Calculated properties

Crystal & Symmetry & Case & Theory & min. optical phonon freq. at Γ (imag. as negative) [cm^-1] \\
\hline
GaAl2PdSr2 & P-6m2 & - & GGA-PBEsol & 71.86 \\
ordered Hg0.5Cd0.5Se & R3m & - & r²SCAN & 18.78 \\
CdRa2SeO6 & Fm-3m & using the Ra2ZnSeO6 cell parameters & PET-MAD-S 1.6 (machine-learned potential) & 109.2 \\
Ga2In3AsSb4 & R3m & - & GGA-PBEsol & 26.30 \\